[HSE06] ordered Hf0.25Zr0.5Ti0.25N(11-20) in P-6m2, 4.6 Å film (remark: doubtful: it includes the strain energy of another functional's geometry): surface energy = 2.5 J/m²